{"formula": "a-Nb0.27Te0.73Ox", "xc": "r²SCAN+rVV10", "remark": "a learned potential made the glass", "ρ [g/cm^3]": 5.319, "tensile modulus [GPa]": 56.0, "average coordination number of the cations": 4.47, "mean bond length ⟨d⟩ [angstrom]": 1.964, "per-atom formation energy [eV/atom]": -1.62}